Formula & Space group & Case & Method & Result \\
\hline
CoSn & - & (10-10) film, about 10 Å thick & PBEsol+DMFT & highest long-lived on-site d-electron moment in the paramagnetic (PM) phase 0.329 Bohr magnetons; max. d-shell μ_inst 1.406 Bohr magnetons; effective mass enhancement 1.579 \\
GaNiRh2Sc4 & R-3m, No. 166 & hafnium at the scandium position (HfSc) (next to 1 Ga, 3 Ni, 4 Rh and 6 Sc), site fraction 1/16 & r2SCAN+SOC & density of states within about 0.4 eV of the Fermi energy 0.555 states/eV per atom \\
AgPt & P-3m1, No. 164 & (10-11) slab, film 9.3 angstroms in thickness & N12 & work function 4.36 eV \\
BaSr2O3 & Immm & (100) surface, 5.5 Å film & MACE-MPA-0+D3(BJ) (machine-learned potential) & specific surface energy 1.31 J/m² \\
Zr3Pd2Zn7 & C2/m & neutral Pd vacancy, 36-atom cell, from the pure elements & PET-OMat-S (machine-learned potential) & formation energy E_f 1.87 eV \\
WNbGe2Si2 & C2/m, No. 12 & (100) slab, film 12.2 angstroms in thickness & optB88-vdW & calculated VBM–CBM gap 0.00 eV \\
Mo3TaSSe7 & P3m1, No. 156 & neutral sulfur self-interstitial (S_i), simulation box of 36 atoms & optB88-vdW & density of states within about 0.4 eV of the Fermi energy 0.267 states/eV per atom \\
ordered Sn0.0625Si0.9375 & P3m1, No. 156 & neutral silicon vacancy (VSi) (site 11 of 15), simulation box of 64 atoms & AM05 & density of states within about 0.4 eV of the Fermi energy 0.105 states/eV per atom \\